First-principles data

## WCl2(ads) → WCl(ads) + Cl(ads) on the W(110) surface
harmonic transition-state theory on rev-vdW-DF2 results
remark: this method missed its lab check on barriers
lg(k_fwd/s⁻¹) at 200 °C: 5.3
lg(k_fwd/s⁻¹) at 300 °C: 6.7
lg(k_fwd/s⁻¹) at 400 °C: 7.7
log10 kb (s⁻¹ per site, unit coverages) at 300 °C: 6.9

## GaCu2Sr (R-3m), (10-11) top surface, current along [-12-10], single crystal with fully diffuse surfaces
r2SCAN + a Boltzmann size-effect model results
remark: not checked against measurements; its bulk resistivity comes from a calculation that missed its lab check
electrical resistivity at T = 295 K for a square cross-section interconnect line with 5 nm width: 25.1 μΩ cm
electrical resistivity at T = 295 K for a square cross-section interconnect line with 10 nm width: 17.2 μΩ cm
electrical resistivity at T = 295 K for a square cross-section interconnect line with 20 nm width: 13.4 μΩ cm

## gas-phase abstraction Rh(MeCp)(chd) + H → Rh(cyclo[C(CH2)CHCHCHCH])(chd) + H2, chd: 1,3-cyclohexadiene
PW6B95-D3(BJ)//ωB97X-D3(BJ) results
remark: the same calculation in ωB97M-V missed its lab check on transition metals' reaction enthalpies
H(products) − H(reactants) at 298 K: -57.9 kJ/mol

## bare Ru(0001) surface, (ethylcyclopentadienyl)(pyrrolyl)ruthenium adsorbed on a full inhibitor layer of butanethiol (bound by BuSH → C4H9S* + ½ H2; 5.7 per nm²), less one molecule per cell,, 1.57 nm² cell
optB88-vdW//r2SCAN+rVV10 results
remark: not checked against measurements
adsorption energy for molecular (undissociated) adsorption, negative if favorable: -0.88 eV

## a-InGaO (In:Ga = 3:1), O atom (bonded to 3 In and 1 Ga at 1.82 to 2.34 Å), defect-free, quenched sample 3
r²SCAN results
remark: such values missed their lab check; a learned potential made the glass
NQCC C_Q for ¹⁷O: -1.82 MHz
EFG tensor asymmetry: 0.89

## surface reaction Ni(CH2CHCH2)2* → Ni(CH2CHCH2)(CH2CCH2)* + H* on the Ni-terminated δ-Ni2Si(100) surface (axes b < a < c)
harmonic transition-state theory on r2SCAN+rVV10//rev-vdW-DF2 results
remark: the same calculation in rev-vdW-DF2 missed its lab check on barriers
lg(k_fwd/s⁻¹) at 200 °C: 5.7
lg(k_fwd/s⁻¹) at 300 °C: 7.0
lg(k_fwd/s⁻¹) at 400 °C: 7.9
log10 kb (s⁻¹ per site, unit coverages) at 300 °C: 7.5
log10 of the reaction probability per gas-surface collision at 300 °C: 0.0

## OH(ads) on CH2CHCH2-precovered Rh(111) with a CH2CHCH2 areal density of 3.0 × 10^14 cm⁻², 1.01 nm² cell
optB88-vdW//rev-vdW-DF2 results
remark: the same calculation in rev-vdW-DF2 missed its lab check on clean surfaces
formation energy (reference species: H2O(g), H2(g)): 0.02 eV
ΔΔE_ads vs. clean surface (positive = weaker binding): 0.06 eV

## amorphous SiO2 surface bearing 4.1 OH groups per nm², reaction [C2H3O2]* + MoO2Br2 → Br* + [C2H3O2]MoO2Br at a full inhibitor layer of acetic acid (bound by AcOH + OH* → C2H3O2* + H2O; 3.4 per nm²), 1.45 nm² cell
r2SCAN+rVV10 results
remark: an unconfirmed saddle; one patch of a glass that a learned potential made; the slab has a lower form
transition-state Mo–O distance (reacting atoms): 2.54 angstrom
transition-state Br–Si distance (reacting atoms): 2.91 angstrom
transition-state Mo–Br distance (reacting atoms): 2.61 angstrom
transition-state O–Si distance (reacting atoms): 2.02 angstrom

## reaction TaCl4(NSi2H6)(g) + e⁻ → TaCl4⁻(g) + NSi2H6(g)
r2SCAN-D4//ωB97X-D3(BJ) results
remark: not checked against measurements; a ground state's spin is unsure
thermodynamic threshold energy at 0 K: 2.07 eV

## Mo, vacancy
GGA-PBEsol results
remark: this method missed its lab check
relaxation volume: -5.9 Å^3
slope of the defect formation energy versus biaxial strain in the (110) plane (tensile positive): 114 meV/%
strain coefficient of the formation energy for uniaxial stress along [100], tension positive: 51 meV/%

## PbCdNa2 (F-43m), r2SCAN structure
HSE results
ρλ at constant λ: 60.5 ×10⁻¹⁶ Ω m²

## BCl(NH3) + Cl⁺ + 2e⁻ channel in the electron ionization of gas-phase BCl2(NH3)
r2SCAN-D4//ωB97X-D3(BJ) results
remark: not checked against measurements
thermodynamic threshold energy at 0 K: 17.67 eV

## SiO2 on Si0.75Ge0.25(001) strained to Si, Si dangling bond (backed by two Si and one Ge, a centre of the Pb family) near the interface, 0.9 Å into the Si0.75Ge0.25 from interface 1, total charge 0, reaction: Si• + H2 → Si-H + H
HSE06 + transition-state theory with a kT/h prefactor results
remark: one path at one site in one model; the released atom ends up bonded, not free; this method missed its lab check
base-10 logarithm of the zero-point-corrected forward rate in s⁻¹ at 125 °C: 0.6
base-10 logarithm of the zero-point-corrected forward rate in s⁻¹ at 400 °C: 5.9

## SiCl2I + Br⁺ + 2e⁻ channel in the electron ionization of gas-phase SiCl2BrI
r2SCAN-D4//ωB97X-D3(BJ) results
remark: not checked against measurements
thermodynamic threshold energy at 0 K: 15.50 eV

## Co (Fm-3m), substitutional P dopant
RPBE results
remark: this method missed its lab check
formation energy relative to the unstrained crystal at -1.5% hydrostatic volume strain: -27 meV
formation energy relative to the unstrained crystal at +1.5% hydrostatic volume strain: 27 meV
formation energy shift under -2% in-plane biaxial strain on (111): -68 meV
formation energy shift under +2% in-plane biaxial strain on (111): 35 meV
change in defect formation energy at -1% strain under uniaxial stress along [100]: -7 meV
change in defect formation energy at +1% strain under uniaxial stress along [100]: 3 meV

## 4H-SiC (P63mc), missing C atom complexed with O replacing C, 4H polytype, charge -1, spin 1/2, on the hexagonal site of C and the quasi-cubic site of C, about Cs symmetry, nucleus: C with 4 Si at 1.84 to 2.19 Å, 2.19 Å from the atom with the most spin, mean of 2 alike
HSE results
carbon-13 contact hyperfine coupling: 68.6 MHz
axial component b of the carbon-13 hyperfine tensor (A∥ = a + 2b): 4.67 MHz
spin density integrated over the atom's Voronoi cell: 0.065 electrons
PAW-sphere s spin population of the atom: 0.010 electrons
p-orbital spin population in the atom's PAW sphere: 0.028 electrons

## amorphous phase of In-Ga-Zn-O with 4:2:3 cation stoichiometry, O atom (bonded to 1 In, 1 Ga and 1 Zn; 3.61 Å from the defect) at interstitial H (charge +1; as a hydroxyl; nearest metals Ga at 2.3 Å, Zn at 2.4 Å, Ga at 2.8 Å, In at 3.1 Å and Zn at 3.2 Å)
r²SCAN results
remark: such values missed their lab check; a learned potential made the glass; the sign means little, as η is near 1
NQCC C_Q for ¹⁷O: 4.46 MHz
EFG tensor asymmetry: 0.94

## gas-phase dissociative ionization e⁻ + AsH2(OtBu) → AsH2⁺ + OtBu + 2 e⁻
r2SCAN-D4//ωB97X-D3(BJ) results
remark: not checked against measurements
thermodynamic threshold energy at 0 K: 12.25 eV

## N on O's site in a stack of amorphous HfO2 between TaN(001) electrodes, 2.1 Å from the electrode's outer plane at interface 1, at a site bonded to 3 Hf + 1 Ta, 8.0×10¹³ per cm²
r²SCAN results
remark: one site in one model
electron transfer to the electrode from the defect (QTAIM/Bader), number of electrons: -0.36
shortest interatomic distance from the N atom to a bonded neighbor, Ta: 2.07 angstrom
nitrogen Bader charge: -1.74 e

## dissociative electron capture by PdS to give Pd + S⁻ in the gas phase
r2SCAN-D4//ωB97X-D3(BJ) results
remark: not checked against measurements
thermodynamic threshold energy at 0 K: 1.20 eV

## SnIrY (Pnma), r2SCAN structure, axes b < a < c
HSE06 + Boltzmann transport with a constant relaxation time results
remark: the same calculation in r2SCAN missed its lab check on Hall coefficients for a constant mean free path; a component's sign depends on the scattering that is assumed; so anisotropic that a polycrystal's value can lie far from the mean
295 K ordinary Hall coeff. (low field, B along a, − for electrons, + for holes): 7.84 ×10⁻¹⁰ m³/C
ordinary RH at 295 K (H ∥ b, low-field limit, negative if electron-like): 3.02 ×10⁻¹⁰ m³/C
normal Hall coefficient at 295 K in a weak magnetic field parallel to c (negative for n-type conduction): 2.73 ×10⁻¹⁰ m³/C
orientationally averaged weak-field ordinary Hall coefficient at 295 K: 4.53 ×10⁻¹⁰ m³/C

## gas-phase ligand exchange between InF3 and BH3 to form InHF2 and BH2F
transition-state theory with Eckart tunneling on PW6B95-D3(BJ)//ωB97X-D3(BJ) results
remark: not checked against measurements; in ωB97M-V at 300 °C it's limited by collisions, so only an upper bound; overstated, as the saddle lies below the reactants
common logarithm of the high-pressure limiting rate coefficient in cm³ molecule⁻¹ s⁻¹ at 100 °C: -9.2
common logarithm of the high-pressure limiting rate coefficient in cm³ molecule⁻¹ s⁻¹ at 200 °C: -9.2
common logarithm of the high-pressure limiting rate coefficient in cm³ molecule⁻¹ s⁻¹ at 300 °C: -9.1
common logarithm of the high-pressure limiting rate coefficient in cm³ molecule⁻¹ s⁻¹ at 400 °C: -9.1

## the gas-phase dissociation WClBr3 → WBr3 + Cl
PBE0-D3(BJ)//ωB97X-D3(BJ) results
remark: not checked against measurements
bond dissociation energy D_0: 3.90 eV

## hcp Ru(0001) / P-3m1 Pt2Al3(11-20) junction, listed from the bottom up, matched at 12:2 surface cells, strained by up to 2.1%, close-packed rows parallel
GGA-PBEsol results
remark: the same calculation in r2SCAN missed its lab check; an idealized interface
work of adhesion between the lower Ru and the upper Pt2Al3: 3.73 J m-2

## bare (-111) surface of the monoclinic polymorph of ZrO2, ordered monolayer of the thiol C11H24S (R-SH → RS* + H*, R = undecyl, H* on a surface anion), 2.25 molecules per nm², 1 per cell
rev-vdW-DF2 results
count of tail torsion angles in the gauche state: 0 per cell
avg. no. of bonds to substrate: 2 per molecule
bond length ⟨r(S_mol–Zr_surf)⟩: 2.75 angstrom

## amorphous In-Ga-Zn oxide (In:Ga:Zn = 3:1:1), O atom (of a hydroxyl; neighbours In at 2.25 Å (which has 6 O), In at 2.37 Å (6 O); H at 0.968 Å; 0.97 Å from the defect) at interstitial H (charge -1; as a hydroxyl; nearest metals In at 2.7 Å, In at 2.7 Å, In at 3.0 Å, In at 3.3 Å and In at 3.5 Å)
HSE06 on r2SCAN geometries results
remark: such values missed their lab check; a learned potential made the glass; it may ionize in a larger cell; metals trap two of the electrons, and in HSE06 such forms are almost never as stable as charge +1; the sign means little, as η is near 1
NQCC C_Q for ¹⁷O: 7.42 MHz
EFG tensor asymmetry: 0.74

## gas-phase dissociation B(iPr)Cl2 → B(iPr)Cl + Cl
r2SCAN-D4//ωB97X-D3(BJ) results
remark: not checked against measurements
bond dissociation energy D_0: 5.09 eV

## amorphous Al2O3 between (0001)-oriented ruthenium electrodes, interface 2
r²SCAN results
remark: one small model of the interface; the same calculation in HSE06 failed its lab check on electron barriers
p-type Schottky barrier height (Fermi level to oxide VBM): 2.75 eV

## vacuum-separated HfO2 (101) slab containing 6 cation planes and constructed from the tetragonal structure (space group P42/nmc), indexed on a 3.6 × 3.6 × 5.2 Å cell, bare, doped with 2 Gd for Hf and 1 O vacancy per 45 Å² cell, dopants in the second cation layer
r2SCAN+rVV10 results
remark: not checked against measurements; the doped film is only metastable
mean CN_eff(Gd): 7.6
average Gd bond length: 2.337 angstrom
mean QTAIM charge of Gd: 2.12 e
minimum distance between gadolinium atoms: 3.59 angstrom
minimum distance r_min from Gd to the O vacancy site: 4.02 angstrom
average change in bond vectors far from the dopants: 0.04 angstrom

## InGaZnO4 in the amorphous state, O atom (bonded to 2 In and 1 Ga; 3.01 Å from the defect) at interstitial H (charge -1; as H on metal; nearest metals In at 1.8 Å, Zn at 2.0 Å, Ga at 2.9 Å, Ga at 3.0 Å and Ga at 3.2 Å)
LAK on r2SCAN geometries results
remark: such values missed their lab check; a learned potential made the glass; usually not the lowest form at this charge; includes a lasting rearrangement of the glass
NQCC C_Q for ¹⁷O: 5.18 MHz

## gas-phase reaction ZnH(OMe) → ZnH + OMe
a collision-limit estimate on PBE0-D3(BJ) results
remark: not checked against measurements
log10(k∞,max/s⁻¹) at 200 °C: -20.0
log10(k∞,max/s⁻¹) at 300 °C: -13.5
log10(k∞,max/s⁻¹) at 400 °C: -8.9

## freestanding rutile-type GeO2 (P42/mnm) nanosheet with (100) faces and a thickness of 4 cation layers, bare
r2SCAN+rVV10 results
remark: not checked against measurements
surface energy per unit area (mean of both faces): 1.47 J m-2
energy relative to bulk rutile (P42/mnm): 580.8 meV per cation
unsigned vacuum potential jump ΔV_vac between opposite faces: 0.00 eV